Computed values

AlNbO4 (aluminum niobate) (space group P-4m2) / SCAN (remark: doubtful) / electron effective mass: 0.75 mₑ
KBeN (space group Cmce) / PBEsol / electron effective mass: 0.41 mₑ
SnGe2O6 (space group C2), +2.4% biaxial strain in the (001) plane, other dimensions held / TPSS / electron effective mass: 0.44 mₑ
ordered ZnTe0.75S0.25 (space group P-43m), -0.8% (001) biaxial strain / PBE+D3(BJ) / electron effective mass: 0.10 mₑ
3C-SiC (space group F-43m) / PBEsol / electron effective mass: 0.29 mₑ; vs experiment: electron mass = 0.32 m_e (3C, conductivity)
Y2NBr3 (space group Ibam), under 3 GPa / PBEsol / electron effective mass: 0.96 mₑ
VReS4, two-dimensional structure, +1% in-plane biaxial strain / GLLB-SC / electron effective mass: 0.50 mₑ
LiCH3O3 (space group Pna21), (001)-plane biaxial strain: -1.5%, cell clamped out of plane / optB88-vdW / electron effective mass: 2.86 mₑ
AlBN2 (space group P3m1) / r2SCAN / electron effective mass: 0.49 mₑ
GeSiO4 (space group P21) / PBE / electron effective mass: 0.59 mₑ
Ag6Cr2O8BrCl (space group P4mm) / LDA / electron effective mass: 1.75 mₑ
Si2CO2 (space group I-4m2) / LDA+U / electron effective mass: 0.56 mₑ
ordered Sn0.25Ge0.75O2 (space group C2/m), ε_[001] = -1%, uniaxial / PBEsol / electron effective mass: 0.23 mₑ
ordered Mg0.75Zn0.25O (space group Cmmm), ε_[010] = -2.4%, uniaxial / PBE / electron effective mass: 0.30 mₑ
ScInSi2O7 (space group C2), under 6 GPa / mBJ / electron effective mass: 0.83 mₑ
PbSi4C5 (space group R3m) / LDA / electron effective mass: 0.37 mₑ
cubic aluminum antimonide, +1% (111) biaxial strain / r2SCAN+SOC (remark: doubtful) / electron effective mass: 0.18 mₑ; vs experiment: unstrained AlSb (F-43m): electron mass = 0.39 m_e (300 K)
cubic perovskite cesium cadmium fluoride, (111)-plane biaxial strain: +3%, cell clamped out of plane / r2SCAN / electron effective mass: 0.43 mₑ
Tl6SiGeF14 (space group Cmmm) / PBEsol / electron effective mass: 0.48 mₑ
ordered Ge1.5Si1.5N4 (space group R3) / optB88-vdW / electron effective mass: 0.34 mₑ
ScBi2GaO6 (space group R-3), -1% (0001) biaxial strain / PBEsol / electron effective mass: 0.44 mₑ
AsI3 (arsenic triiodide) (space group R-3) / PBEsol+D3(BJ) / electron effective mass: 0.68 mₑ
BaFe2TiO6 (space group R3) / PBE (remark: doubtful) / electron effective mass: 4.52 mₑ
Pb3ZrHf2O9 (space group P4mm) / PBE / electron effective mass: 0.31 mₑ